Q: What does r²SCAN give for AuSiF6 (No. 2) (remark: without LO-TO splitting)?
A: The top zone-centre optical mode is 854 cm^-1.

Q: What does r2SCAN+rVV10 give for rhombohedral BS?
A: The averaged B self-IFC is 308 N/m and the averaged S self-IFC is 264 N/m.

Task: estimate the r2SCAN+rVV10 and r2SCAN result for Ag3InGa2Se6 (No. 82).
Answer: elastic constant C11 74.0 GPa, elastic constant C12 52.6 GPa, elastic constant C13 52.3 GPa, elastic constant C33 66.5 GPa, elastic constant C44 14.7 GPa and elastic constant C66 23.6 GPa

Task: estimate the r²SCAN result for SrGeTeO6 (P312).
Answer: max. phonon frequency 740 cm^-1, highest LO phonon frequency at Γ 740 cm^-1, DOS-weighted average phonon frequency ωav 396 cm^-1, equivalent Debye temperature for the first phonon frequency moment 759 K, largest frequency gap in the phonon band structure 50 cm^-1 and ZPE 73.6 meV atom⁻¹